Computed values

With r²SCAN, we obtain for monoclinic ordered NaBr$_{0.5}$Cl$_{1.5}$ [C2/m] a magnetic moment of 0.0 μB per atom.